Simulation summary

BiHfSbO6 [P-31c], (10-10) surface, ending in half a plane of Bi2O4 over HfSb, from the bulk band edges / HSE06 / E_vac − E_VBM: 6.55 eV
CdCu2GeSe2S2 [C2], (101) face, terminated by CuS over CdGeSe2, from the bulk band edges / r2SCAN / E_vac − E_VBM: 5.25 eV
NiZnP4O12 [C2/c], (001) face, terminated by O over O and O, from the bulk band edges / HSE06 / E_vac − E_VBM: 10.08 eV
Pr3SbO7 [Cmcm], (001) surface, ending in Pr2O3 over 2 O, from the bulk band edges / HSE06 (remark: 4f levels left out) / E_vac − E_VBM: 5.10 eV
BeHgS2 [I-42d], (102) face, terminated by S over Hg2Be2S2, from the bulk band edges / r2SCAN / E_vac − E_VBM: 6.26 eV
Gd2MoO6 [C2/c], (110) surface, ending in O over O, O, Mo, 2 O, Gd and O, from the bulk band edges / r2SCAN / E_vac − E_VBM: 7.87 eV
Ho2O3 [Ia-3], (201) surface, ending in O over Ho, HoO2, 2 O and O, from the bulk band edges / r2SCAN (remark: 4f levels left out) / E_vac − E_VBM: 6.21 eV
chalcopyrite AlCuS2, (102) face, terminated by AlCuS2 over AlCuS2, from the bulk band edges / r2SCAN / E_vac − E_VBM: 5.63 eV
Mg2SrSb2 [P-3m1], (10-12) face, terminated by Sb over Mg, from the bulk band edges / r²SCAN+rVV10 / E_vac − E_VBM: 4.55 eV
K3Nb3O6(BO3)2 [P-62m], (10-11) surface, ending in half a plane of NbO over K, from the bulk band edges / HSE06 / E_vac − E_VBM: 6.43 eV
Bi2Ga4O9 [Pbam], (100) surface, ending in Bi over GaO, from the bulk band edges / HSE06 / E_vac − E_VBM: 5.99 eV
NiNaK2F6 [I4/mmm], (100) face, terminated by 2 F over K2NaNiF2, from the bulk band edges / HSE06 / E_vac − E_VBM: 8.45 eV
rock-salt BaSe [Fm-3m], (210) surface, ending in half a plane of BaSe over BaSe, from the bulk band edges / HSE06 / E_vac − E_VBM: 4.88 eV; vs experimental value: BaSe (cubic, Fm-3m): ionisation energy = 4.7 eV (298 K, photoelectric threshold)
CuNd3GeS7 [P63], (11-20) face, terminated by Nd over NdS, from the bulk band edges / r2SCAN (remark: 4f levels left out) / E_vac − E_VBM: 4.22 eV
perovskite ScYO3, (121) face, terminated by O over 2 O, O and O, from the bulk band edges / HSE06 / E_vac − E_VBM: 7.42 eV
Er2Ba3O5Cl2 [I4/mmm], (001) face, terminated by Cl over Ba, from the bulk band edges / r2SCAN (remark: 4f levels left out) / E_vac − E_VBM: 5.75 eV
BeZnTe2 [I-42d], (110) face, terminated by Te over ZnBe, from the bulk band edges / HSE06 / E_vac − E_VBM: 5.66 eV
BaAl4O7 [Pmn21], (010) surface, ending in 2 O over BaAl2, from the bulk band edges / r2SCAN / E_vac − E_VBM: 7.33 eV
Ti2ZrPb3O9 [Pmm2], (010) face, terminated by ZrO2 over PbO, from the bulk band edges / r2SCAN / E_vac − E_VBM: 5.20 eV
Cs2SrV4O12 [P4/mmm], (001) surface, ending in half a plane of Cs2Sr over 4 O, from the bulk band edges / r2SCAN / E_vac − E_VBM: 6.02 eV
GeVTe6 [C2/m], (20-1) face, terminated by Te over Te and Te, from the bulk band edges / r²SCAN+rVV10 / E_vac − E_VBM: 4.76 eV
ZnMg3O4 [P4/mmm], (111) face, terminated by half a layer of ZnO over MgO, from the bulk band edges / r2SCAN / E_vac − E_VBM: 4.81 eV
Zr2N2Se [P63/mmc], (10-10) face, terminated by half a layer of Se over ZrN, from the bulk band edges / r2SCAN / E_vac − E_VBM: 5.26 eV
Ca5Sn2As6 [Pbam], (100) surface, ending in half a plane of Ca over As, from the bulk band edges / r²SCAN+rVV10 / E_vac − E_VBM: 3.25 eV